{"compound": "Co5Sb5V4", "space_group": "I-4, tetragonal", "system": "(100) plane strained biaxially by +2%, remaining dimensions unchanged", "method": "WC", "remark": "doubtful", "effective mass of electrons [mₑ]": 1.10}
{"compound": "Pb3SeTe2", "space_group": "Cmmm, orthorhombic", "method": "PET-OMat-S (machine-learned potential)", "volume [Å3/atom]": 31}
{"compound": "Mn3Ru4Zn", "space_group": "R-3m, rhombohedral", "method": "PET-OMat-S (machine-learned potential)", "elastic tensor component C44 [GPa]": 77.06, "Poisson's ratio (Hill)": 0.302, "longitudinal sound speed in the polycrystalline material [km s⁻¹]": 5.609, "vt (polycrystal) [km s⁻¹]": 2.987, "θD from elastic constants [K]": 418.8}
{"compound": "Bi2FInO4", "space_group": "C2/m, monoclinic", "system": "(001) biaxial strain, ε = -0.8%", "method": "r²SCAN", "lowest photon energy hν with α ≥ 10 μm⁻¹ [eV]": 3.824, "reflectivity at 589 nm [%]": 17.67, "n at 589 nm": 2.450, "imaginary refractive index (589 nm)": 0.000, "n at 193 nm": 2.465, "imaginary refractive index (193 nm)": 1.379}
{"compound": "As3Ge2PZn2", "space_group": "P1, triclinic", "system": "uniaxially strained by -2% along [100]", "method": "r²SCAN", "unit cell dimension a [Å]": 6.703, "unit cell dimension b [Å]": 6.848, "c-axis lattice parameter [Å]": 7.989, "D_calc [g cm⁻³]": 5.082, "mean NN distance [Å]": 2.369, "shortest As–X distance (X in the first shell) [Å]": 2.370}
{"compound": "CrB-type manganese monoboride", "system": "(010) biaxial strain, ε = +0.8%", "method": "PBEsol+DMFT", "largest persistent d-electron local moment in the paramagnet [μ_B]": 1.150, "largest instantaneous d-electron local moment [μ_B]": 2.179, "m*/m_band": 2.852}
{"compound": "Si4TaVZr2", "space_group": "Pmmm, orthorhombic", "system": "at 12 GPa", "method": "WC", "calculated VBM–CBM gap [eV]": 0.0}
{"compound": "S5SnTeV2", "space_group": "P3m1, trigonal", "system": "(0001) biaxial strain, ε = +1%", "method": "r2SCAN+D3(BJ)", "volume [Å3/atom]": 21}